Simulation summary

Lu2Si2O7(110) with a Ta(110) overlayer, coincidence cell 2 | r2SCAN+rVV10 | shortest distance across 2.12 Å | interface dipole 1.98 eV
Cu2MgSiS4(010) with a Pd20Te7(01-12) overlayer | r2SCAN+rVV10 | shortest distance across 2.40 Å | interface dipole -0.0348 eV
Fm-3m ScAs(100) on F-43m GaP(100) | r2SCAN+rVV10 | shortest distance across 2.71 Å | interface dipole -0.497 eV
SrZn2P2(10-11) with a Pt(100) overlayer, coincidence cell 3 | r2SCAN+rVV10 | shortest distance across 2.36 Å | interface dipole 2.73 eV
Fm-3m RbF(100) on Cmc21 SrBi2Ta2O9(100) | r2SCAN+rVV10 | shortest distance across 2.29 Å | interface dipole -2.91 eV
P63/mmc V2AlC(0001) on Pmn21 Cu2CdGeS4(010) | r2SCAN+rVV10 | shortest distance across 2.26 Å | interface dipole -0.00691 eV
P21/c MoO2(10-1) on Cmce BaSiN2(010) | r2SCAN+rVV10 | shortest distance across 2.79 Å | interface dipole 4.22 eV
CaMg2N2(0001) with a PtSn2(111) overlayer | r2SCAN+rVV10 | shortest distance across 2.22 Å | interface dipole 1.69 eV
P21/c MoO2(010) on R-3c Al2O3(0001) | r2SCAN+rVV10 | shortest distance across 1.86 Å | interface dipole 0.174 eV
Li3N(10-10) with a MnPt(110) overlayer | r2SCAN+rVV10 | shortest distance across 2.14 Å | interface dipole 2.98 eV
hexagonal MoTe2(0001) with a Cu(100) overlayer | r2SCAN+rVV10 | shortest distance across 2.61 Å | interface dipole 0.322 eV
Cs2SnCl6(111) with a Rh(111) overlayer | r2SCAN+rVV10 | shortest distance across 2.40 Å | interface dipole 0.706 eV